Simulation summary

Task: estimate the Ziman's formula (on r2SCAN's electron-phonon coupling, with PBEsol's spin-orbit correction) result for tetragonal Y5Ni2Bi (space group I4/mcm).
Answer: d ln ρe-ph/dT at room temperature (r2SCAN, SOC-corrected where applicable) 0.341 % per K

Task: estimate the r2SCAN, from the optical spectrum result for Pd5In2 (space group Ibam).
Answer: plasma frequency ωp of the free electrons 5.37 eV

Q: What does DFT-r2SCAN give for the (001) orthorhombic Fe4Ni5Zn surface (space group Pmmm)?
A: The workfunction is 4.53 eV.

Task: estimate the DFT-r2SCAN result for the (0001) rhombohedral Ba3CdO4 surface (space group R-3c) (remark: may be polar).
Answer: surface energy γ 0.60 J m-2

Task: estimate the r2SCAN+rVV10, with independent particles result for tetragonal La2BiO2 (space group I4/mmm).
Answer: 193 nm k value of the film 1.34 and n_film(193 nm) 1.82

Task: estimate the Boltzmann equation in r2SCAN+U result for MgZnNiTi3O9 (space group P3) (remark: without scattering by spins).
Answer: ratio of maximum to minimum directional lattice thermal conductivity at room temperature from the Boltzmann transport equation with r2SCAN+U 1.14, lattice thermal conductivity along the least conductive direction at room temperature (BTE, r2SCAN+U) 5.53 W m-1 K-1 and r2SCAN+U direction-averaged lattice thermal conductivity κL at room temperature 5.80 W m-1 K-1

Task: estimate the HSE06+D3 result for YBi3Te6 (space group R3m).
Answer: calculated bandgap energy 0.91 eV

Task: estimate the DFT-r2SCAN result for the (021) orthorhombic HfTi3C4 surface (space group Cmmm).
Answer: surface energy γ 1.76 J m-2

Task: estimate the r2SCAN+rVV10 result for triclinic GeAsS (space group P-1).
Answer: formation energy from the elements -0.17 eV per atom

Q: What does DFT (LDA) give for the (131) orthorhombic scandium digermanide surface (space group Cmcm)?
A: The workfunction is 4.22 eV.

Task: estimate the r2SCAN, with independent particles result for quadruple perovskite TmCu3Fe4O12 (space group Im-3).
Answer: 193 nm k value of the film 0.66 and n_film(193 nm) 1.62

Task: estimate the DFT-r2SCAN result for the (151) orthorhombic TiAlGe surface (space group Cmcm).
Answer: workfunction 3.99 eV